DFT results

According to r2SCAN+rVV10, monoclinic NbLaF7 (P2_1/c) has a V/N of 13 A^3/atom. According to r2SCAN, monoclinic Fe2ZnS4 (Pc) has a V/N of 21 A^3/atom. At the r2SCAN level, monoclinic CuLa2SrO5 (C2/m) shows a V/N of 15 A^3/atom. At the r2SCAN+rVV10 level, AgSbTe3 (C2) shows a V/N of 30 A^3/atom. At the r2SCAN+U level, monoclinic Ta2TiO6 (C2/m) shows a V/N of 12 A^3/atom. At the r2SCAN+rVV10 level, triclinic MoSnMg2Se6 (P-1) shows a V/N of 23 A^3/atom. According to r2SCAN, monoclinic Fe2Ta3Si (C2/m) has a V/N of 14 A^3/atom. At the r2SCAN level, trigonal Ca2Si3S (P-3m1) shows a V/N of 22 A^3/atom.